Calculated properties

C6H28N6S6Si2 (P-1)
functional: PBEsol
remark: without LO-TO splitting
highest optical phonon frequency at Γ: 3269 cm⁻¹

Pb5MgSe3Te3 (P3m1)
functional: MACE-MPA-0 (machine-learned potential)
remark: without LO-TO splitting
highest optical phonon frequency at Γ: 208 cm⁻¹